Computed values

Formula & Symmetry & System & Functional & Remark & Result \\
\hline
tetragonal YBiTe & P4/nmm & - & PET-OMat-S (machine-learned potential) & - & ΔH$_f$ -1.00 eV/atom \\
tetragonal GeSiC & I$\bar{4}$m2 & ε$_{biax}$ = +3% in the (001) plane, all other strains zero & GFN1-xTB (tight binding) & - & strain energy 24.10 meV atom⁻¹; ⟨σ$_∥$⟩ (tension positive) 8.115 GPa \\
tetragonal SrLa$_2$Te$_2$F$_4$ & I4/mmm & [001] axis strained uniaxially by +2% & HSE06 & - & calculated direct gap E$_g$,dir 1.373 eV \\
tetragonal Ag$_2$CuPbSe$_4$ & I$\bar{4}$ & - & GAM & - & density of states within about 0.2 eV of the Fermi energy 0.599 states/eV per atom \\
orthorhombic CaCu$_3$PdZn$_2$ & Fmm2 & - & vdW-DF & doubtful & density of states within about 0.2 eV of the Fermi energy 0.350 states/eV per atom \\
tetragonal MgCo$_2$B$_2$ & I4/mmm & - & MACE-MPA-0 (machine-learned potential) & - & B$_0$ 166 GPa \\
FePt2Ga & I4/mmm & - & r2SCAN & - & calculated energy gap 0.00 eV \\
Y2CoNi3Si4 & P-4m2 & +1.5% biaxial strain in the (100) plane & PBEsol & - & average volume per atom 14.6 A^3/atom \\